Mn₃V₉Si₄ [No. 221] by DFT-r2SCAN (remark: doubtful: the cell and its end members may not have kept one structure) → energy of mixing from Mn3Si and V3Si in the Fm-3m structure 74.49 meV/atom